First-principles data

BaHfPb2O6 (F-43m) by MACE-MPA-0 (machine-learned potential) => E_form -2.3 eV atom⁻¹
intermetallic Zn4NiCuGa2 (P4/mmm, #123) by PET-OMat-S (machine-learned potential) => V/N 15 Å³ per atom
intermetallic NbCo (R-3m, #166) by r2SCAN => E_form 0.3 eV atom⁻¹
Fe2Rh8Zn2SnPb3 (I4/mmm, #139), -0.8% [001] uniaxial strain by r2SCAN => V/N 16 Å³ per atom
lithium aluminum titanium selenide (LiAlTiSe4) (I-4, #82) by SCAN => V/N 26 Å³ per atom
silver aluminium selenide (Amm2, #38) by HSE06 (remark: doubtful: it includes the strain energy of another functional's geometry) => energy difference ΔE with respect to the I-42d ordered configuration 158.7 meV atom⁻¹
Ir7Pt (Fmm2) by GFN1-xTB (tight binding) => wavenumber of the lowest-lying optical phonon at the Brillouin zone centre (negative if imaginary) -42.39 cm^-1
chromium tungsten oxide (CrWO3) (R-3c, #167) by SCAN => computed VBM–CBM gap 0.0 eV